Simulation summary

| Formula | Case | Functional | Remark | Nb-F distance in the transition state (breaking bond) [Å] | F-Si distance in the transition state (forming bond) [Å] | Magnitude of the transition state's imaginary frequency (rigid slab) [cm-1] | Net Bader charge on the adsorbate in the transition state [e] | Zero-point correction to the forward barrier [eV] |
|---|---|---|---|---|---|---|---|---|
| reaction NbF5* + Si* → NbF4* + SiF* on Si-terminated NbSi2(10-12) precovered with 13.7 Si per nm² | supercell area of 1.53 nm² | rev-vdW-DF2 | the layer has a lower arrangement that the search missed; the surface itself rearranges | 2.02 | 2.19 | 97 | 0.01 | -0.03 |